DFT results

compound & symmetry & theory & volume per atom [A^3/atom] \\
\hline
TaVB4 & P6/mmm & OFR2 & 8 \\